Calculated properties

crystal, space group, case, method, remark, result
Co3IrNi4, P4/mmm, -, r2SCAN, -, mean density of states in a window of roughly ±0.2 eV centred on E_F 0.962 states/eV per atom; spin polarisation in the vicinity of the Fermi level -51.64 %; largest on-site spin moment 1.980 μ_B
CoLa, No. 194, (0001) in-plane biaxial strain of -0.5%, PBEsol, -, mean density of states in a window of roughly ±0.2 eV centred on E_F 0.708 states/eV per atom; avg. Fermi velocity v_F 3.697 10⁵ m/s; spin polarisation in the vicinity of the Fermi level -2.45 %; largest on-site spin moment 0.675 μ_B; magnetocrystalline anisotropy per atom (positive favours an easy axis over an easy plane) -0.251 meV/atom; MAE density (easy axis if positive) -1.883 MJ/m³
Ga2Ni4FeMn, No. 123, -, PBEsol, -, mean density of states in a window of roughly ±0.2 eV centred on E_F 0.747 states/eV per atom; spin polarisation in the vicinity of the Fermi level -48.60 %; largest on-site spin moment 3.177 μ_B
In2Hf3, No. 166, P = 0.5 GPa, LDA, -, mean density of states in a window of roughly ±0.2 eV centred on E_F 0.943 states/eV per atom
TlSrO3, No. 221, -, rMGGAC, -, mean density of states in a window of roughly ±0.2 eV centred on E_F 0.238 states/eV per atom
Cd2PtY3, No. 164, -, HSE06, -, mean density of states in a window of roughly ±0.2 eV centred on E_F 0.457 states/eV per atom
TiNb4, C2/m, "+1.6% uniaxial strain along [100], other dimensions held", r2SCAN, -, mean density of states in a window of roughly ±0.2 eV centred on E_F 1.339 states/eV per atom; strain energy 2.999 meV/atom; uniaxial stress (tension positive) 3.474 GPa
NiAg2Co2, No. 107, -, r2SCAN, doubtful: it relaxed to a cell whose proportions differ from the given one's by over 8%, mean density of states in a window of roughly ±0.2 eV centred on E_F 0.697 states/eV per atom; spin polarisation in the vicinity of the Fermi level -61.31 %; largest on-site spin moment 2.130 μ_B
potarite (HgPd), No. 123, shear strain of +1.5% between the [100] and [001] directions, PBEsol, -, mean density of states in a window of roughly ±0.2 eV centred on E_F 0.267 states/eV per atom; avg. Fermi velocity v_F 10.02 10⁵ m/s; strain energy 0.960 meV/atom; shear component of the stress tensor 1.131 GPa
PtCoFeMn, No. 119, cell parameters taken from MnFeCoNi, PBEsol, -, mean density of states in a window of roughly ±0.2 eV centred on E_F 1.254 states/eV per atom; avg. Fermi velocity v_F 3.025 10⁵ m/s; spin polarisation in the vicinity of the Fermi level 22.63 %; polycrystalline shear modulus in the Voigt-Reuss-Hill approximation 190.4 GPa; Young's modulus (Voigt–Reuss–Hill average) 495.7 GPa; c11 526.4 GPa
Sn2AuNi3Sb, No. 8, "ε_biax = +3% in the (001) plane, all other strains zero", PBEsol, -, mean density of states in a window of roughly ±0.2 eV centred on E_F 0.503 states/eV per atom; strain energy 22.71 meV/atom; mean in-plane stress (negative in compression) 6.570 GPa
Li4Pd, No. 71, -, AM05, -, mean density of states in a window of roughly ±0.2 eV centred on E_F 0.341 states/eV per atom
AuMn4Tb, No. 216, -, PBEsol, not the ground state, mean density of states in a window of roughly ±0.2 eV centred on E_F 2.554 states/eV per atom; spin polarisation in the vicinity of the Fermi level -23.25 %; largest on-site spin moment 5.955 μ_B
ZrS, No. 129, "ε_biax = +3% in the (110) plane, all other strains zero", LAK, -, mean density of states in a window of roughly ±0.2 eV centred on E_F 0.668 states/eV per atom; avg. Fermi velocity v_F 4.349 10⁵ m/s; strain energy 22.76 meV/atom; mean in-plane stress (negative in compression) 5.916 GPa
LuV2, P6/mmm, on the lattice of UV2, HISS, -, mean density of states in a window of roughly ±0.2 eV centred on E_F 0.622 states/eV per atom; avg. Fermi velocity v_F 3.207 10⁵ m/s
Cu3Ir4Fe2, No. 12, -, HSE06, -, mean density of states in a window of roughly ±0.2 eV centred on E_F 0.441 states/eV per atom; spin polarisation in the vicinity of the Fermi level -7.84 %; largest on-site spin moment 3.483 μ_B
Mo5Ti3, No. 123, -, mBEEF, -, mean density of states in a window of roughly ±0.2 eV centred on E_F 1.052 states/eV per atom
1T-NbS2, P-3m1, "+2% uniaxial strain along [11-20], other dimensions held", MVS, -, mean density of states in a window of roughly ±0.2 eV centred on E_F 0.634 states/eV per atom; avg. Fermi velocity v_F 4.367 10⁵ m/s
NbTaSi3C5, No. 156, "ε_[1-100] = -2%, uniaxial", r2SCAN, -, mean density of states in a window of roughly ±0.2 eV centred on E_F 0.324 states/eV per atom; strain energy 5.703 meV/atom; uniaxial stress (tension positive) -7.491 GPa
NbSc2Mg2, No. 139, -, OFR2, -, mean density of states in a window of roughly ±0.2 eV centred on E_F 0.947 states/eV per atom
Cu7Ir, No. 123, shear strain of +3.6% between the [100] and [001] directions, vdW-DF-C09, -, mean density of states in a window of roughly ±0.2 eV centred on E_F 0.458 states/eV per atom
AuSrAs, No. 187, (0001) in-plane biaxial strain of -1.2%, r2SCAN, -, mean density of states in a window of roughly ±0.2 eV centred on E_F 0.228 states/eV per atom; avg. Fermi velocity v_F 3.884 10⁵ m/s; strain energy 4.342 meV/atom; mean in-plane stress (negative in compression) -2.333 GPa
Ag7In, Fm-3m, -, rVV10, -, mean density of states in a window of roughly ±0.2 eV centred on E_F 0.205 states/eV per atom
Ag3Mg, No. 59, -, WC, -, mean density of states in a window of roughly ±0.2 eV centred on E_F 0.272 states/eV per atom
MoNb2HfC4, No. 12, "ε_[001] = +1.5%, uniaxial", PBEsol, -, mean density of states in a window of roughly ±0.2 eV centred on E_F 0.413 states/eV per atom; strain energy 3.111 meV/atom; uniaxial stress (tension positive) 6.036 GPa
KMnOSe, P4/nmm, -, r2SCAN, not the ground state, mean density of states in a window of roughly ±0.2 eV centred on E_F 0.477 states/eV per atom; spin polarisation in the vicinity of the Fermi level 98.30 %; largest on-site spin moment 4.110 μ_B
RhCo4Ir3, No. 99, P = 1.5 GPa, r2SCAN, -, mean density of states in a window of roughly ±0.2 eV centred on E_F 1.045 states/eV per atom; spin polarisation in the vicinity of the Fermi level -34.92 %; largest on-site spin moment 2.026 μ_B
Li2MgSn, F-43m, -, AM05, -, mean density of states in a window of roughly ±0.2 eV centred on E_F 0.094 states/eV per atom
Ir5Ag, P4/mmm, on the lattice of Ir5Cu, LAK, -, mean density of states in a window of roughly ±0.2 eV centred on E_F 0.826 states/eV per atom
Sn3Se4Te2, No. 156, P = 3 GPa, rev-vdW-DF2, -, mean density of states in a window of roughly ±0.2 eV centred on E_F 0.449 states/eV per atom
PuGa, P4/mmm, -, WC, not the ground state, mean density of states in a window of roughly ±0.2 eV centred on E_F 2.007 states/eV per atom; avg. Fermi velocity v_F 1.946 10⁵ m/s; spin polarisation in the vicinity of the Fermi level 70.21 %; largest on-site spin moment 4.851 μ_B
ZnPt2CaGe, No. 129, -, r2SCAN, -, mean density of states in a window of roughly ±0.2 eV centred on E_F 0.450 states/eV per atom; c11 135.7 GPa; c12 75.55 GPa; c13 108.9 GPa; c33 186.2 GPa; c44 39.33 GPa